First-principles data

| formula | case | method | remark | result |
|---|---|---|---|---|
| CsCl-type RuAl(110) with an ordered adlayer of one H atom per primitive surface cell | minimal surface repeat unit | PBEsol + Boltzmann transport | the same calculation in r2SCAN missed its lab check on pure metals; the layer's order was imposed; the layer has no moiré or disorder to scatter from | 1 - p (0 for a specular surface) 0.440; Δρ·d per surface, thick-film limit, averaged over current directions 4.79 μΩ cm nm; Δρ·d per surface, thick-film limit, I ∥ [001] 0.47 μΩ cm nm; Δρ·d per surface, thick-film limit, I ∥ [1$\bar{1}$0] 9.11 μΩ cm nm |
| Ti-adsorbed fcc Ir(100), 1 Ti atom per simulation cell | periodic surface cell of 118 Å² | PBEsol + SOC + Boltzmann transport | the same calculation in r2SCAN missed its lab check | 1 - p (0 for a specular surface) 0.455; surface-scattering contribution to the resistivity–thickness product per surface, thick-film limit 3.50 μΩ cm nm; diffuse electron scattering cross section per defect 22.0 Å²; surface-defect resistivity increase times thickness, referred to the clean surface, per 1 nm⁻² of defects 1.69 μΩ cm nm |